Calculated properties

HSE06 ΔSCF on r²SCAN+rVV10 geometries predicts that a surface Hf atom (bonded to 5 O and H, and to 2 C of the adsorbate; 0.8 Å below the adsorbate-free surface's top heavy atom) beside intact adsorbed ZnEt2 on bare m-HfO2(001) surface (at a coverage of 0.95/nm²) (remark: its lab check passed, but had no case like this; the surface is metastable, as it has a lower form; less sure for a transition metal in a compound) has a Hf 4f7/2 relative binding energy (substrate line set to zero) of 0.12 eV.